First-principles data

Compound & Symmetry & Case & Theory & Remark & Result \\
\hline
breakdown of Rh(CH2CHCH)(CO)2 already adsorbed on rhodium (211) into Rh(CO)2* and CH2CHCH* & - & - & harmonic transition-state theory on rev-vdW-DF2 & this method missed its lab check on barriers & log10 of the forward rate constant in s⁻¹ at 200 °C 10.1; log10 of the forward rate constant in s⁻¹ at 300 °C 10.6; log10 of the forward rate constant in s⁻¹ at 400 °C 11.0; log10 of the reverse rate constant in s⁻¹ at 300 °C, per site at unit coverages 10.1 \\
bare Ru(0001) surface & - & tricarbonyl(trimethylenemethane)ruthenium adsorbed on a full inhibitor layer of benzotriazole (bound by benzotriazole → C6H5N3*; 1.9 per nm²), 1.57 nm² cell & transition-state theory on optB88-vdW//r²SCAN+rVV10 & not checked against measurements; with estimated vibrations & molecular desorption activation energy from the local Arrhenius slope at 250 °C 0.77 eV; log10(k_des/s⁻¹) for molecular desorption at 150 °C 8.4; log10(k_des/s⁻¹) for molecular desorption at 250 °C 10.2; log10(k_des/s⁻¹) for molecular desorption at 350 °C 11.3 \\
the reaction CH2C(C)OH* → CHC(C)OH* + H* on Ir(211) & - & - & r²SCAN+rVV10//rev-vdW-DF2 & not checked against measurements & reaction energy with each species adsorbed separately -0.91 eV \\
RhSi & P2_13 & vacancies created by randomly removing Rh atoms, 6.2 per 100 lattice sites, or 12% of the Rh sites, atoms at rest, averaged over directions & PBEsol + Kubo-Greenwood & not checked against measurements; the true value may be far higher, owing to localization; may be somewhat high, as the method gives the perfect crystal a resistivity too; the host has few or slow carriers, so it may be off severalfold & residual electrical resistivity 339 μΩ·cm; specific residual resistivity of the defects ρ0/c 54 μΩ cm per % of sites \\